Q: What does rev-vdW-DF2 give for adsorbed HCHO on the Si termination of C49-TiSi2(021) (indexed with a < c < b) (remark: the surface itself rearranges)?
A: The nearest surface Si distance from adsorbate C is 1.93 Å, the nearest surface Ti distance from adsorbate O is 2.11 Å, the adsorbate C–H bond length is 1.10 Å and the adsorbate C–O bond length is 1.44 Å.